Calculated properties

Compound; Symmetry; Functional; Cell parameter a [Å]; Lattice parameter c [Å]; ρ_calc [g/cm^3]; Mean nearest-neighbour distance [Å]
Hf2Nb2CN3; P4/mmm; GGA-PBEsol; 4.455; 4.474; 11.16; 2.227
hexagonal ScAlSi; P-62m; r²SCAN; 6.779; 3.858; 3.245; 2.586